Simulation summary

| crystal | symmetry | functional | remark | formation energy [eV atom⁻¹] | lab value |
|---|---|---|---|---|---|
| Al1 As3 In3 Sb1 | No. 6 | MACE-MPA-0 (machine-learned potential) | - | -0.24 | - |
| Ge9 Si1 Sn2 | No. 156 | HSE06 | - | 0.06 | - |
| Cu1 Ga1 Sr1 | No. 194 | r2SCAN | - | -0.28 | - |
| Al1 In3 P2 Sb2 | No. 8 | r2SCAN | - | -0.30 | - |
| Mo1 S1 Se3 V1 | No. 156 | HSE06+D3(BJ) | - | -0.88 | - |
| As1 Bi3 Y4 | No. 65 | r2SCAN | - | -1.28 | - |
| C1 Mo2 P1 | No. 194 | MACE-MPA-0 (machine-learned potential) | - | -0.38 | - |
| C6 Sr1 | No. 166 | PBEsol | - | -0.12 | - |
| MgCdPb4S2Se4 | Cm | r2SCAN | - | -0.80 | - |
| L12 TiNi3 | - | r2SCAN | - | -0.45 | TiNi3 (P63/mmc): formation enthalpy = -138.8 kJ/mol (298 K) |
| Li1 S2 Sc1 | No. 166 | r²SCAN+D3(BJ) | doubtful: it includes the strain energy of another functional's geometry | -1.90 | - |
| LaSc2Ga2 | I4/mmm | HSE06 | doubtful: it includes the strain energy of another functional's geometry | -0.59 | - |
| La1 Sc3 | No. 187 | PBEsol | - | 0.06 | - |
| O9 Si4 Sr1 | No. 188 | SevenNet-0 (machine-learned potential) | - | -2.86 | - |
| Au3 Ba1 Ga1 | No. 107 | r2SCAN | - | -0.62 | - |
| Co1 Cu2 O4 Pb1 | No. 123 | HSE06 | doubtful: the cells may be in different spin or electronic states, so their differences needn't come from the stated change | -0.72 | - |